With r2SCAN+rVV10, we obtain for glassy 57.1TiO₂-28.6HfO₂-14.3La₂O₃ (mol%) (remark: a learned potential made the glass; this method failed its lab check; its conductivities tend to be low) a diffuson thermal conductivity (Allen-Feldman) at 300 K of 0.843 W/(m·K) and a 300 K thermal diffusivity of 0.347 mm²/s. With r2SCAN+rVV10, we obtain for amorphous Sb20Ge15Se65 (remark: a learned potential made the glass; this method failed its lab check; its conductivities tend to be low) a diffuson thermal conductivity (Allen-Feldman) at 300 K of 0.146 W/(m·K) and a 300 K thermal diffusivity of 0.113 mm²/s. Calculations on glassy Ge₂₉Sb₁₂Se₃₇S₂₂ with r2SCAN+rVV10 (remark: a learned potential made the glass; this method failed its lab check; its conductivities tend to be low) yield a diffuson thermal conductivity (Allen-Feldman) at 300 K of 0.170 W/(m·K) and a 300 K thermal diffusivity of 0.123 mm²/s. Calculations on glassy 40HfO₂-15.5La₂O₃-31SrO-13.5Al₂O₃ (mol%) with r2SCAN+rVV10 (remark: a learned potential made the glass; this method failed its lab check; its conductivities tend to be low) yield a diffuson thermal conductivity (Allen-Feldman) at 300 K of 0.683 W/(m·K) and a 300 K thermal diffusivity of 0.314 mm²/s. Calculations on glassy Ge₄₄Te₅₆ with r2SCAN+rVV10 (remark: a learned potential made the glass; this method failed its lab check; its conductivities tend to be low) yield a diffuson thermal conductivity (Allen-Feldman) at 300 K of 0.155 W/(m·K) and a 300 K thermal diffusivity of 0.121 mm²/s. Calculations on amorphous Zn56Ga26Sn18 oxide with r2SCAN+rVV10 (remark: a learned potential made the glass; this method failed its lab check; its conductivities tend to be low) yield a diffuson thermal conductivity (Allen-Feldman) at 300 K of 0.836 W/(m·K) and a 300 K thermal diffusivity of 0.309 mm²/s. Calculations on amorphous Zn60Sn23In17 oxide with r2SCAN+rVV10 (remark: a learned potential made the glass; this method failed its lab check; its conductivities tend to be low) yield a diffuson thermal conductivity (Allen-Feldman) at 300 K of 0.809 W/(m·K) and a 300 K thermal diffusivity of 0.307 mm²/s. With r2SCAN+rVV10, we obtain for amorphous Ti35Si33Nb32 oxide (remark: a learned potential made the glass; this method failed its lab check; its conductivities tend to be low) a diffuson thermal conductivity (Allen-Feldman) at 300 K of 0.794 W/(m·K) and a 300 K thermal diffusivity of 0.398 mm²/s. With r2SCAN+rVV10, we obtain for amorphous Si95Al5 oxynitride with 33% N (remark: a learned potential made the glass; this method failed its lab check; its conductivities tend to be low) a diffuson thermal conductivity (Allen-Feldman) at 300 K of 1.03 W/(m·K) and a 300 K thermal diffusivity of 0.559 mm²/s. With r2SCAN+rVV10, we obtain for glassy 73.4SiO₂-20.9Al₂O₃-5.7B₂O₃ (mol%) (remark: a learned potential made the glass; this method failed its lab check; its conductivities tend to be low) a diffuson thermal conductivity (Allen-Feldman) at 300 K of 0.927 W/(m·K) and a 300 K thermal diffusivity of 0.497 mm²/s. With r2SCAN+rVV10, we obtain for glassy As₃₁Ag₁₁S₅₈ (remark: a learned potential made the glass; this method failed its lab check; its conductivities tend to be low) a diffuson thermal conductivity (Allen-Feldman) at 300 K of 0.199 W/(m·K) and a 300 K thermal diffusivity of 0.126 mm²/s. With r2SCAN+rVV10, we obtain for glassy 76.6SiO₂-17TiO₂-6.4Al₂O₃ (mol%) (remark: a learned potential made the glass; this method failed its lab check; its conductivities tend to be low) a diffuson thermal conductivity (Allen-Feldman) at 300 K of 0.909 W/(m·K) and a 300 K thermal diffusivity of 0.504 mm²/s. Calculations on glassy Al₀.₈₂Si₀.₁₂Hf₀.₀₆O₀.₆₃₆N₀.₆₃₆ with r2SCAN+rVV10 (remark: a learned potential made the glass; this method failed its lab check; its conductivities tend to be low) yield a diffuson thermal conductivity (Allen-Feldman) at 300 K of 1.30 W/(m·K) and a 300 K thermal diffusivity of 0.555 mm²/s. With r2SCAN+rVV10, we obtain for glassy 43.9Nb₂O₅-56.1TiO₂ (mol%) (remark: a learned potential made the glass; this method failed its lab check; its conductivities tend to be low) a diffuson thermal conductivity (Allen-Feldman) at 300 K of 0.905 W/(m·K) and a 300 K thermal diffusivity of 0.390 mm²/s. With r2SCAN+rVV10, we obtain for glassy Si₀.₆₆Al₀.₃₄O₀.₉₁₅N₀.₆₁ (remark: a learned potential made the glass; this method failed its lab check; its conductivities tend to be low) a diffuson thermal conductivity (Allen-Feldman) at 300 K of 1.17 W/(m·K) and a 300 K thermal diffusivity of 0.560 mm²/s. With r2SCAN+rVV10, we obtain for glassy Sb₂₇Sn₈Se₆₅ (remark: a learned potential made the glass; this method failed its lab check; its conductivities tend to be low) a diffuson thermal conductivity (Allen-Feldman) at 300 K of 0.172 W/(m·K) and a 300 K thermal diffusivity of 0.130 mm²/s. With r2SCAN+rVV10, we obtain for amorphous Ge60Bi34Si6 oxide (remark: a learned potential made the glass; this method failed its lab check; its conductivities tend to be low) a diffuson thermal conductivity (Allen-Feldman) at 300 K of 0.492 W/(m·K) and a 300 K thermal diffusivity of 0.239 mm²/s. Calculations on amorphous Bi53Pb28Al19 oxide with r2SCAN+rVV10 (remark: a learned potential made the glass; this method failed its lab check; its conductivities tend to be low) yield a diffuson thermal conductivity (Allen-Feldman) at 300 K of 0.425 W/(m·K) and a 300 K thermal diffusivity of 0.224 mm²/s. Calculations on glassy Sb₃₉Ge₂₈Se₃₃ with r2SCAN+rVV10 (remark: a learned potential made the glass; this method failed its lab check; its conductivities tend to be low) yield a diffuson thermal conductivity (Allen-Feldman) at 300 K of 0.176 W/(m·K) and a 300 K thermal diffusivity of 0.127 mm²/s. Calculations on glassy 76.9ZnO-20.5SnO₂-2.6In₂O₃ (mol%) with r2SCAN+rVV10 (remark: a learned potential made the glass; this method failed its lab check; its conductivities tend to be low) yield a diffuson thermal conductivity (Allen-Feldman) at 300 K of 0.774 W/(m·K) and a 300 K thermal diffusivity of 0.289 mm²/s. Calculations on glassy Sb₁₈As₈Te₄₇Se₂₇ with r2SCAN+rVV10 (remark: a learned potential made the glass; this method failed its lab check; its conductivities tend to be low) yield a diffuson thermal conductivity (Allen-Feldman) at 300 K of 0.144 W/(m·K) and a 300 K thermal diffusivity of 0.119 mm²/s. With r2SCAN+rVV10, we obtain for glassy Sb₂₀Se₆₀Te₂₀ (remark: a learned potential made the glass; this method failed its lab check; its conductivities tend to be low) a diffuson thermal conductivity (Allen-Feldman) at 300 K of 0.159 W/(m·K) and a 300 K thermal diffusivity of 0.122 mm²/s. Calculations on amorphous Zr65Ta35 oxide with r2SCAN+rVV10 (remark: a learned potential made the glass; this method failed its lab check; its conductivities tend to be low) yield a diffuson thermal conductivity (Allen-Feldman) at 300 K of 0.895 W/(m·K) and a 300 K thermal diffusivity of 0.365 mm²/s. Calculations on glassy 80.2SiO₂-19.8Li₂O (mol%) with r2SCAN+rVV10 (remark: a learned potential made the glass; this method failed its lab check; its conductivities tend to be low) yield a diffuson thermal conductivity (Allen-Feldman) at 300 K of 1.01 W/(m·K) and a 300 K thermal diffusivity of 0.501 mm²/s. With r2SCAN+rVV10, we obtain for amorphous Hf38Zr29La21Mg12 oxide (remark: a learned potential made the glass; this method failed its lab check; its conductivities tend to be low) a diffuson thermal conductivity (Allen-Feldman) at 300 K of 0.823 W/(m·K) and a 300 K thermal diffusivity of 0.336 mm²/s. Calculations on glassy 46Ga₂O₃-54ZnO (mol%) with r2SCAN+rVV10 (remark: a learned potential made the glass; this method failed its lab check; its conductivities tend to be low) yield a diffuson thermal conductivity (Allen-Feldman) at 300 K of 0.808 W/(m·K) and a 300 K thermal diffusivity of 0.311 mm²/s. With r2SCAN+rVV10, we obtain for glassy 91.9TiO₂-8.1Bi₂O₃ (mol%) (remark: a learned potential made the glass; this method failed its lab check; its conductivities tend to be low) a diffuson thermal conductivity (Allen-Feldman) at 300 K of 1.07 W/(m·K) and a 300 K thermal diffusivity of 0.415 mm²/s. Calculations on amorphous La63Al19Hf9Y9 oxynitride with 32% N with r2SCAN+rVV10 (remark: a learned potential made the glass; this method failed its lab check; its conductivities tend to be low) yield a diffuson thermal conductivity (Allen-Feldman) at 300 K of 0.703 W/(m·K) and a 300 K thermal diffusivity of 0.341 mm²/s. Calculations on amorphous Ge48Te52 with r2SCAN+rVV10 (remark: a learned potential made the glass; this method failed its lab check; its conductivities tend to be low) yield a diffuson thermal conductivity (Allen-Feldman) at 300 K of 0.177 W/(m·K) and a 300 K thermal diffusivity of 0.133 mm²/s. Calculations on amorphous Ge30In29Sn29Zn12 oxide with r2SCAN+rVV10 (remark: a learned potential made the glass; this method failed its lab check; its conductivities tend to be low) yield a diffuson thermal conductivity (Allen-Feldman) at 300 K of 0.708 W/(m·K) and a 300 K thermal diffusivity of 0.294 mm²/s. Calculations on glassy 74.2HfO₂-13.8Ta₂O₅-11.9Al₂O₃ (mol%) with r2SCAN+rVV10 (remark: a learned potential made the glass; this method failed its lab check; its conductivities tend to be low) yield a diffuson thermal conductivity (Allen-Feldman) at 300 K of 0.814 W/(m·K) and a 300 K thermal diffusivity of 0.325 mm²/s. With r2SCAN+rVV10, we obtain for glassy 60La₂O₃-40MgO (mol%) (remark: a learned potential made the glass; this method failed its lab check; its conductivities tend to be low) a diffuson thermal conductivity (Allen-Feldman) at 300 K of 0.747 W/(m·K) and a 300 K thermal diffusivity of 0.350 mm²/s.